First-principles data

Compound; Space group; Method; ion-clamped dielectric constant from the HSE06 hybrid functional
HfSnS3; P2_1/c; HSE06, on the structure from r2SCAN+rVV10; 8.77